First-principles data

## SiH2I2 adsorbed on the Si-terminated Mo3Si(110) surface pre-covered by 8.9 Cl nm⁻², A = 1.35 nm²
rev-vdW-DF2 results
remark: this method missed its lab check on clean surfaces; it may split as it lands
adsorption energy (negative if bound): -0.40 eV

## the second transition state in the aqueous cleavage of the Si-N bond of SiF3-N(SiH3)2 (a cluster model of silicon nitride) by HF, 4 further explicit waters, etchant at 1 mol/L, associative path; at this point: H transfer
ωB97M-V/SMD//B3LYP-D4 results
Si-N Wiberg bond order (bond to the leaving group): 0.60
intrinsic atomic orbital charge on the central Si: 2.02 e
intrinsic atomic orbital charge on the leaving N: -1.20 e

## adsorbate-free Al(111), O atom (bonded to Ru, and to Al of the surface; one of 3 alike) of intact adsorbed RuO4, surface concentration Γ = 0.91 nm⁻²
r2SCAN ΔSCF on r2SCAN+rVV10 geometries results
remark: its lab check passed, but had no case like this; at best metastable, as a reacted form is lower
core-level O 1s binding energy (from the Fermi level, calibrated to one measured line): 529.37 eV

## In on Hf's site near the interface of amorphous HfO2 on amorphous In3GaZn2O8, 2.1 Å into the amorphous HfO2 from interface 1, at a site bonded to 8 O
DFT (r2SCAN) results
remark: one site in one model; a metastable level in HSE06; involves a charge at which the stack's own anions bond to each other; the same calculation in HSE06 missed its lab check
transition level above valence band of amorphous In3GaZn2O8 (+1/0): 0.15 eV

## Hf2Si2O5N2 in non-crystalline form, reaction Si-O + NH3 → Si-NH2 + H-O of one molecule with one Si-O bond, for one 1.65 Å bond taken as typical, between an attacked Si with 2 O and 2 N nearest neighbours and a leaving O with 1 Si and 2 Hf at 85° and 133° to the bond
r2SCAN on r2SCAN+rVV10 geometries results
remark: the same calculation in r2SCAN+rVV10 missed its lab check on reaction energies; a learned potential made the glass; other bonds change too; the search is unsure in glasses with a metal; includes a lasting rearrangement of the glass
reaction energy (from the free gas and the empty glass, negative if favourable): 1.60 eV

## reactant complex of the gas-phase protolysis RuOF4 + (CH3)3CNH2 → RuO((CH3)3CNH)F3 + HF, 2S+1 = 1
ωB97X-D3(BJ) results
H-F distance (bond that the reaction forms): 2.15 Å
H-F Mayer bond order (bond that the reaction forms): 0.00

## second intermediate in the aqueous cleavage of the Si-P bond of SiF3-PH2 (a cluster model of phosphorus-doped silicon) by HF, 3 further explicit waters, etchant at 1 mol/L, associative path; at this point: adduct
ωB97M-V/SMD//B3LYP-D4 results
Si-P Wiberg bond order (bond to the leaving group): 0.57
intrinsic atomic orbital charge on the central Si: 1.96 e
intrinsic atomic orbital charge on the leaving P: 0.28 e

## ZrF3-NH2 + HCl reaction in water (Zr–N cleavage, cluster model of an oxidized Zr nitride surface), reactants plus 3 explicit H2O, preformed etchant complex conc. 1 M, incoming group attaches to the metal first
LC-ωPBE-D3(BJ)/SMD//B3LYP-D4 results
remark: this method missed its lab check; the metal has fewer neighbors than in many solids, so may react far more easily than its film; the metal may hold too few waters; ωB97M-V's barriers on metals are below measured ones
Gibbs energy barrier at 25 °C (largest rise from the reactants or any minimum reached first): 44.7 kJ/mol
log10 of the Eyring rate per bond in s⁻¹ (25 °C, 1 mol/L of preassociated etchant): 5.0

## amorphous In-Ga-O with In:Ga = 3:1, Ga atom (neighbours O at 1.83, 1.84, 1.91 and 1.97 Å; nearest metal Ga at 3.17 Å; 2.04 Å from the defect) at an O vacancy (charge +2; the missing O was bonded to 3 In and 1 Ga; nearest metals Ga at 2.0 Å, In at 2.3 Å, In at 2.7 Å, In at 2.8 Å and In at 3.1 Å)
DFT (r2SCAN) results
remark: such values missed their lab check; a learned potential made the glass
quadrupole coupling C_Q of ⁷¹Ga: 22.9 MHz
field-gradient asymmetry η: 0.56

## the reaction Ru(dmpd)2* → Ru(dmpd)* + dmpd* on Ru(10-11), dmpd: 2,4-dimethylpentadienyl
optB88-vdW//rev-vdW-DF2 results
remark: this method puts whole depositions too far uphill
reaction energy (each species adsorbed separately): -3.63 eV

## the reaction CH3CH2CH2C* → CH3CH2CHC* + H* on Ir(100)
rev-vdW-DF2 results
C-H distance in the transition state (breaking bond): 1.51 Å
magnitude of the transition state's imaginary frequency (rigid slab): 705 cm-1
net Bader charge on the adsorbate in the transition state: -0.27 e
zero-point correction to the forward barrier: -0.13 eV

## HfNI3 + H → HfNI2 + HI reaction with all species adsorbed on Hf/N-terminated HfN(100)
rev-vdW-DF2 results
remark: this method missed its lab check; freeing the products takes more than this barrier; a much lower path may exist; the path's real top is probably higher; only an estimate, as no saddle converged; a reactant or product has no intact minimum
activation barrier from the separately adsorbed reactants: 2.43 eV